At the transition-state theory on optB88-vdW//r2SCAN+rVV10 (no better than guessing on published processes) level, the initial uptake of bis(ethylcyclopentadienyl)ruthenium after the inhibitor (dimethylamino)trimethylsilane (100 Pa; a layer with a one-molecule gap in each cell wherever it stays, which leaves bare Al2O3 with none) on bare Ru(0001) versus bare amorphous Al2O3 (gas-phase precursor at a pressure of 10 Pa) (remark: r2SCAN+rVV10 missed its lab check on sticking probabilities; first steps on ideal surfaces, not a film's selectivity; one patch of a glass that a learned potential made; this approach missed its lab check on selectivity; uptake on Ru(0001) may be too high; uptake on bare Al2O3 may be too high) shows a log10 of the uptake rate on Ru(0001) over that on bare Al2O3 (150 °C) of 0.0.